Computed values

DFT-r2SCAN run on S (Cmcm), at 6 GPa finished: calculated band gap = 0.89 eV; vs observed: S (native sulfur, Fddd) at ambient pressure: band gap 2.6 eV (approximate)
DFT-HSE06 run on orthorhombic In2GaSb3 (No. 44) finished: calculated band gap = 0.34 eV